First-principles data

## V3Ta2CN4 [P3m1, no. 156]
MACE-MPA-0 (machine-learned potential) results
heat of formation: -0.8 eV/atom

## ZrSi2C3 [P3m1, no. 156]
DFT (PBEsol) results
lowest Γ-point phonon frequency excluding acoustic modes (imaginary reported as negative): -55.55 1/cm

## TlNiSc2 [P4/mmm, no. 123]
MS0 results
volume per atom: 19 Å3/atom

## MoVN2 [Pnnm, no. 58]
DFT (PBEsol) results
heat of formation: -0.9 eV/atom